epitaxial V strained to the in-plane lattice of Cu(100) by rev-vdW-DF2 (remark: the same calculation in r2SCAN+rVV10 missed its lab check on wetting) → energy cost per film atom of growing monolayer 1 from strain-free bulk metal (negative when wetting is favoured) 0.78 eV, energy per atom to add ML 2, referenced to strain-free bulk metal -0.23 eV, energy per atom to add ML 3, referenced to strain-free bulk metal 0.15 eV, γ(1 ML/substrate) − γ(bare substrate), with μ_metal = E_bulk 1.92 J/m2, ΔE_bury per atom (first ML beneath one substrate layer) -0.48 eV
a free-standing (101) film of 8 cation layers cut from polar orthorhombic (Pca21) Hf0.5Zr0.5O2, polar axis c, Hf and Zr in alternate planes, at +3% biaxial strain, with 1 × (OH⁻ added on the positive face and H⁺ added on the negative face) per 39 Å² cell by PBEsol on r2SCAN+rVV10 geometries (remark: not checked against measurements) → E_rel of the parent bulk at equal strain (ref. unstrained bulk m-phase, P21/c) 119.9 meV per cation
Ne + Rh system (two neutral atoms in free space), lowest electronic state found, unrestricted calculation by scalar-relativistic PBE0 (remark: unlike r2SCAN's) → net number of unpaired spins at a separation of 2 Å 1
amorphous SiO2 with 1.4 free OH per nm², etch step (*O)3Si(OH) + HF(g) → (*O)3SiF + H2O(g) (HF replacing OH), at the Si that starts bonded to O at 1.62, O at 1.64, O at 1.64 and O at 1.66 Å, whose 1.62 Å bond breaks, 1.45 nm² cell by rev-vdW-DF2//r2SCAN+rVV10 (remark: not checked against measurements; one patch of a glass that a learned potential made; one site of one small amorphous model; other bonds change too; the surface is metastable, as it has a lower form) → ΔE_rxn with reactants and products at infinite separation -0.38 eV, reaction energy before product desorption (relative to isolated reactants) -0.70 eV, desorption energy E_des of the volatile product 0.32 eV
C dangling bond (backed by three Si, a C adatom over a second-layer C) near the interface of SiO2 on the polar faces of 4H-SiC, 0.4 Å into a-SiO2 from interface 1, SiO2/4H-SiC(0001) (Si face) by HSE06 (remark: one site in one model) → total spin magnetization in charge state +1 0.00 μB, minimum bond length at the C atom (C–C bond), charge state +1 1.674 Å, IAO charge on the carbon atom (q = +1) -0.64 e
stepped 4H-SiC(000-1) (bilayer steps, H-covered), loss peak (mostly the Si-H stretch of SiH bonded to three C) in the infrared difference spectrum (after less before, reacting groups only, field normal to the surface, 20 cm-1 line width) of the step H* + H* → H2(g) (at two neighbouring atoms of a step's edge (Si-H and Si-H); with very narrow terraces), 2.6 nm² surface cell by r2SCAN+rVV10 (remark: the product may have lower forms) → wave number (harmonic) 2137 1/cm
wz-AlN with a cation-site Sc concentration of 37.5%, zero pressure, single Al30Sc18N48 SQS realization, uniform (no nucleation or domain walls) switching through the layered hexagonal structure by PBEsol (remark: not checked against measurements) → ΔE between final and initial polarization states, E_final − E_initial, with dopants kept on their original sites -0.4 meV per formula unit
organosilicate glass (SiCOH) with one methyl group to each Si (modelled as Si22C22O33H66), reaction Si-CH3 + H2O → Si-OH + CH4 of one molecule with one Si-CH3 bond, at one 1.84 Å bond picked as typical, with the attacked Si bonded to 3 O and 1 C, and the leaving C to 3 H and 1 Si at angles of 109°, 112° and 112° to the bond by r2SCAN+rVV10 (remark: the glass is a bond-switching model) → zero-point correction ΔE_ZPE for the intact molecule adjacent to the bond before reaction (vs. isolated molecule and pristine glass) 0.11 eV, ZPE(TS) − ZPE(free gas) − ZPE(empty glass) -0.02 eV, ZPVE correction to the reaction energy (free molecule and guest-free glass as reactants, by-product released to the gas phase) 0.03 eV